Computed values

At the r²SCAN level, an O atom (bonded to 1 Ga and 2 Zn; 3.50 Å from the defect) at an O vacancy holding one H (charge -1; as H on metal; the missing O was bonded to 1 Ga and 2 Zn; nearest metals Ga at 1.8 Å, Zn at 2.3 Å, Zn at 2.7 Å, In at 3.1 Å and Ga at 3.8 Å) in amorphous InGaZnO4 of low density (4.75 g/cm³) (remark: not checked against measurements; a learned potential made the glass; metals trap two of the electrons, and in HSE06 such forms are almost never as stable as charge +1; without the cell's charged background, about 0.2 eV higher per unit of positive charge; with the core hole its sign may differ) shows an O 1s XPS binding energy shift (initial-state approximation) referenced to the mean of all O sites in the defect-free film of -0.35 eV and a ΔE_B(O 1s, initial state) with respect to the same site in the defect-free cell of 0.05 eV.